First-principles data

[DFT-r2SCAN] MnCo2Al, (110)-oriented slab, ~10 Å thick, outermost Al replaced by Si: work function = 4.8 eV
[r2SCAN+D4] In2Te4S [C2/m] (remark: doubtful: it includes the strain energy of another functional's geometry): formation energy = -0.2 eV/atom
[DFT (LDA)] monoclinic LaNiAl [P21/c], cadmium on the aluminum site, 1 in every 8 substituted (remark: doubtful: it includes the strain energy of another functional's geometry): substitution energy = 0.8 eV
[HISS] monoclinic LuSeO3F (010) surface [P21/m], film thickness 10.3 Å: computed band gap = 6.0 eV
[DFT-PBEsol] trigonal Ru5Ni3 [P3m1]: lowest optical phonon at the zone centre (negative if imaginary) = 53.39 cm⁻¹
[DFT-r2SCAN] MnRhP [Pnma], (010) surface, 5.4 Å film: density of states within about 0.2 eV of the Fermi level = 0.559 states/eV per atom, spin polarisation near the Fermi level = 19.75 %, largest spin moment on one atom = 4.064 μB
[DFT-HSE06] RbBaBr3 [Pmmn], (100) surface, 4.9 Å film: ionization potential = 7.2 eV
[DFT-HSE06] Co3Pt2Ni4, (100)-oriented slab, film thickness ~11 Å, plane indexed on the ordered lattice: magnetic moment = 1.2 μB/atom
[DFT-r2SCAN] orthorhombic ordered In0.25Al0.75As [I212121], neutral vacant arsenic site (next to 3 Al and 1 In), 32-atom supercell (remark: doubtful): net spin moment of the cell = 0.333 μB, largest spin moment on one atom = 0.048 μB
[r2SCAN+rVV10] WVO4 [Pmn21]: density of states within about 0.4 eV of the Fermi level = 0.310 states/eV per atom, spin polarisation near the Fermi level = 44.86 %, largest spin moment on one atom = 1.464 μB
[DFT-PBEsol] tetragonal Ti2Au [I4/mmm]: formation energy = -0.4 eV/atom
[DFT (LDA)] rhombohedral B2CV6 [R-3] (remark: doubtful: it includes the strain energy of another functional's geometry): energy of mixing from CV2 and BV2 in the P-3m1 structure = 4.251 meV/atom
[PET-OMat-S (machine-learned potential)] Hf2Bi3Sb3 [Cm]: bulk modulus = 64 GPa
[DFT-r2SCAN] MgLaScIn [F-43m], neutral Mg vacancy, 32-atom cell, from the pure elements: formation energy = 0.7 eV
[DFT-PBEsol] Zr5Ga3, (101)-oriented slab, ~7 Å thick, outermost Ga replaced by In: work function = 3.9 eV
[DFT-r2SCAN] trigonal HfTa2Nb3C6 [P3m1], neutral vacant tantalum site (site 2 of 2), 48-atom supercell: density of states within about 0.4 eV of the Fermi level = 0.290 states/eV per atom
[DFT (LDA)] rhombohedral Zn2In2S5 [R3m], gallium on the zinc site (site 1 of 2), 1 in every 8 substituted (remark: doubtful: it includes the strain energy of another functional's geometry): substitution energy = 1.3 eV
[DFT-r2SCAN] tetragonal BaTa2O6 [P4/mmm]: computed widest gap near the Fermi level = 2.694 eV, computed gap between filled and empty levels = 2.694 eV [experiment: BaTa2O6 (orthorhombic): band gap 4.1 eV]
[DFT-HSE06] monoclinic Pd8Cu2In (001) surface [C2/m], film thickness 11.8 Å (remark: doubtful: it includes the strain energy of another functional's geometry): surface energy = 1.6 J/m2
[rVV10] Mo2ReSSe5 [Cm], sheet, 1 layer: formation energy = -0.4 eV/atom
[DFT-HSE06] tetragonal ordered HgS0.5Te0.5 [P-4m2], chlorine on the tellurium site, 1 in every 8 substituted (remark: doubtful: it includes the strain energy of another functional's geometry): substitution energy = -0.1 eV
[PET-OMat-S (machine-learned potential)] Li6Ac2AsP3 [Cm]: formation energy = -1.0 eV/atom
[DFT (LDA)] Sc4As3Se [Pm-3m]: density of states within about 0.4 eV of the Fermi level = 0.256 states/eV per atom
[DFT-PBEsol] monoclinic Ir2Ni8Zn [C2/m], platinum on the iridium site, 1 in every 6 substituted: substitution energy = -0.1 eV
[DFT-HSE06] FrHO [Cmc21], neutral O vacancy, 36-atom cell: computed widest gap near the Fermi level = 4.010 eV, computed gap between filled and empty levels = 4.010 eV
[DFT-HSE06] trigonal Sc3Ir3Ge2Si [P31m], copper on the iridium site, 1 in every 9 substituted: density of states within about 0.4 eV of the Fermi level = 0.253 states/eV per atom
[DFT-HSE06] tetragonal LaPdGeN [P4/nmm]: density of states within about 0.4 eV of the Fermi level = 0.297 states/eV per atom
[N12] SrPb5Te6 [P-31m]: formation energy = -0.5 eV/atom
[DFT-HSE06] monoclinic SrCa3Y2O6 [Cm]: density of states within about 0.4 eV of the Fermi level = 0.166 states/eV per atom, energy of mixing from Ca2YO3 and Sr2YO3 in the P-3m1 structure = 11.90 meV/atom
[r2SCAN+D3(BJ)] Cs3Bi2Br9 perovskite, chlorine on the bromine site (next to 1 Bi), 1 in every 18 substituted (remark: doubtful: it includes the strain energy of another functional's geometry): substitution energy = -0.2 eV
[DFT-HSE06] Li3As [P63/mmc], (0001) surface, 15.6 Å film: computed smallest direct gap = 1.967 eV
[DFT-PBEsol] triclinic ScInF4 [P-1], titanium on the scandium site, 1 in every 6 substituted (remark: doubtful: it relaxed to a cell whose proportions differ from the given one's by over 8%): net spin moment of the cell = 1 μB, largest spin moment on one atom = 0.715 μB